Computed values

crystal  symmetry  system  experimental value  theory  remark  result
BiCuSeO  P4/nmm, #129  -0.75% isotropic strain within the (001) plane  -  LDA  -  theoretical smallest direct gap 0.430 eV
ZrSiC2  P3m1, #156  at a pressure of 5 GPa  -  r²SCAN  -  lowest optical phonon at the zone centre (negative if imaginary) 175.4 cm⁻¹; mean lattice thermal conductivity at 300 K 44.57 W/(m K); lattice thermal conductivity across the c axis at 300 K 52.42 W/(m K); lattice thermal conductivity along the c axis at 300 K 28.86 W/(m K); mean lattice thermal conductivity at 300 K with a single isotope of each element 47.59 W/(m K)
ZnY2ScN  P4/mmm, #123  -  -  PBEsol  -  lowest optical phonon at the zone centre (negative if imaginary) 98.45 cm⁻¹
YInSSe  R3m, #160  -  -  PBEsol  -  density 5.003 g/cm³; mean distance to the nearest neighbour 2.838 Å; lattice constant a 3.990 Å; lattice constant c 22.73 Å; mean distance from the Y site to its 6 nearest neighbours 2.785 Å
BaSr3Ag4In4  Pm, #6  -  -  r²SCAN  without LO-TO splitting  top optical phonon 136 cm-1
LiAuP2  C2/m, #12  -  -  PBEsol  -  shear modulus (Hill average) 26.69 GPa; Young's modulus (Hill average) 67.01 GPa; Poisson's ratio (Hill average) 0.255; longitudinal speed of sound in a polycrystal 3.675 km/s; transverse speed of sound in a polycrystal 2.107 km/s; elastic Debye temperature 264.2 K
YNi4Ge  Cmmm, #65  -  -  r²SCAN+rVV10  -  density of states within about 0.4 eV of the Fermi level 0.643 states/eV per atom
SrMgCu2Ge2  P-3m1, #164  -  -  PET-OMAD-S (machine-learned potential)  -  elastic constant C44 36.48 GPa; Poisson's ratio (Hill average) 0.234; longitudinal speed of sound in a polycrystal 4.634 km/s; transverse speed of sound in a polycrystal 2.732 km/s; elastic Debye temperature 340.9 K
In3Al2AsSb4  R3m, #160  -0.5% isotropic strain within the (0001) plane  -  BEEF-vdW  -  lowest optical phonon at the zone centre (negative if imaginary) 23.97 cm⁻¹
BaLaPd2As2  P-3m1, #164  -  -  PET-OMat-S (machine-learned potential)  -  volume 25 Å³/atom
stannite Cu2HgSiTe4  I-42m  +1.6% uniaxial strain along [100]  -  LDA  -  energy relative to the unstrained cell 0.942 meV/atom; uniaxial stress, positive in tension 0.712 GPa
HfCuNi  I4mm, #107  -  -  AM05  -  volume 14 Å³/atom
BaRuP  P4/nmm, #129  -  -  r²SCAN  without LO-TO splitting  top optical phonon 370 cm-1
GeSe2  Fdd2, #43  -  -  r²SCAN  -  static permittivity 9
AuAg  Pmma, #51  -  -  PBEsol+D3(BJ)  -  density of states within about 0.4 eV of the Fermi level 0.269 states/eV per atom
Nb  -  -1% isotropic strain within the (001) plane  -  r²SCAN  -  resistivity times mean free path, ρλ (in the basal plane) 3.907 10⁻¹⁶ Ω m²; resistivity times mean free path, ρλ (along c) 3.988 10⁻¹⁶ Ω m²; energy relative to the unstrained cell 3.049 meV/atom; mean in-plane stress, positive in tension -2.560 GPa
Sc6RhP2  P-62m, #189  -  -  HSE06  -  theoretical band gap 0.0 eV
Ca4AlGa3O10  Fmm2  -  -  PBEsol  -  volume 12 Å³/atom
V3C2N  Immm, #71  +1.5% isotropic strain within the (001) plane  -  HSE06  -  lowest optical phonon at the zone centre (negative if imaginary) -177.0 cm⁻¹
Na2PbSe2O8  R-3m, #166  -  -  PBEsol  without LO-TO splitting  top optical phonon 860 cm-1
Hg6S2Te3Se  P1, #1  -  -  r²SCAN  without LO-TO splitting  top optical phonon 244 cm-1
L12 NbAl3  -  -  -  SevenNet-l3i5 (machine-learned potential)  without LO-TO splitting  top optical phonon 282 cm-1
LaTiAs2  R-3m  -  -  MACE-MPA-0 (machine-learned potential)  without LO-TO splitting  top optical phonon 208 cm-1
CdSO4  Cmcm, #63  -  -  DSH  -  theoretical smallest direct gap 7.582 eV
BaYS2F  P4/mmm  -  -  PBEsol  -  energy of formation -2.7 eV/atom
K2InBiIBr5  P1, #1  -  -  PBEsol  -  mean electronic relative permittivity 5.128; long-wavelength refractive index (mean over directions) 2.265
YZrNi4Ga2  P-6m2, #187  -  -  r²SCAN  -  density 7.546 g/cm³; mean distance to the nearest neighbour 2.511 Å; lattice constant a 4.084 Å; lattice constant c 8.443 Å; mean distance from the Y site to its 8 nearest neighbours 2.866 Å
GaBP2  Pmc21, #26  -  -  PBEsol  -  volume 15 Å³/atom
ScCuIn  P63/mmc, #194  -  -  PBEsol  -  bulk modulus 90 GPa
LaCuOSe  P4/nmm, #129  -  band gap = 2.82 eV (tetragonal, direct)  HSE06  -  theoretical smallest direct gap 2.687 eV
Tl2CdSnTe3Se  Cm, #8  -  -  PBEsol  without LO-TO splitting  top optical phonon 126 cm-1
Ta2NbCN2  Pm  +4.5% shear strain between [100] and [010]  -  HISS+SOC  -  density of states within about 0.2 eV of the Fermi level 0.165 states/eV per atom; energy relative to the unstrained cell 12.65 meV/atom; shear stress 7.780 GPa